compound; space group; case; functional; remark; result; measured
Ir; Fm-3m; (111) cleavage through a layer of interstitial H, 5.21 H atoms/nm² (1 per 3 primitive surface cells), charge-neutral supercell, cleaved between atomic layers 2.22 Å apart, H on the relaxed cleavage surface; r²SCAN; -; vacuum work function (of the face with H) 5.5 eV; -
Co; P63/mmc; (4-1-30) surface, unreconstructed, terrace ending in a close pair of planes, vicinal to (10-10), lowest-energy edge termination in PBEsol, whose least coordinated atom is Co with 7 neighbours; LDA on rescaled PBEsol geometries; not checked against measurements; vacuum work function 4.9 eV; Co (phase not stated): work function = 5 eV (clean surface in vacuum)
CoSi2; Fm-3m; (111) cleavage through a layer of substitutional Ge on Si sites, fluorite (C1) structure, 2.05 Ge atoms/nm², i.e. 1 per 4 primitive cells of the cleavage plane, no net charge in the cell, fracture between atomic planes separated by 1.53 Å, both surfaces terminated by Si, Ge located on the relaxed fracture surface; r²SCAN; -; vacuum work function (of the face with Ge) 5.1 eV; -